Calculated properties

Crystal & Symmetry & Theory & Result \\
\hline
hexagonal Nd$_{3}$CoAlS$_{7}$ & No. 173 & DFT (r2SCAN) & largest spin moment within a sphere without 4f moments 2.45 μB; best other order less best altermagnet -3.7 meV per magnetic atom \\
hexagonal Tb$_{2}$Mn$_{12}$P$_{7}$ & No. 174 & DFT (r2SCAN) & largest spin moment within a sphere without 4f moments 3.74 μB \\
monoclinic Nd$_{3}$IrO$_{7}$ & No. 6 & DFT (r2SCAN) & largest spin moment within a sphere without 4f moments 0.80 μB; best other order less best altermagnet -0.9 meV per magnetic atom \\
Sm4Fe3B6 & C2/m & DFT (r2SCAN) & largest spin moment within a sphere without 4f moments 3.05 μB \\
tetragonal Pr$_{2}$Fe$_{2}$O$_{3}$S$_{2}$ & No. 139 & DFT (r2SCAN) & largest spin moment within a sphere without 4f moments 3.20 μB; best other order less best altermagnet -46 meV per magnetic atom \\
Ga-1212 (Sr2PrCu2GaO7) & - & r²SCAN+U & largest spin moment within a sphere without 4f moments 0.60 μB; mean spin splitting in the top 1 eV of filled states 0.007 eV; mean spin splitting in the bottom 1 eV of empty states 0.002 eV; best other order less best altermagnet 0.0 meV per magnetic atom \\
orthoferrite SmFeO$_{3}$ & - & r²SCAN+U & largest spin moment within a sphere without 4f moments 3.93 μB; mean spin splitting in the top 1 eV of filled states 0.012 eV; mean spin splitting in the bottom 1 eV of empty states 0.005 eV; best other order less best altermagnet 31 meV per magnetic atom \\
Ho$_{2}$Ru$_{2}$O$_{7}$ pyrochlore & - & DFT (r2SCAN) & largest spin moment within a sphere without 4f moments 1.18 μB \\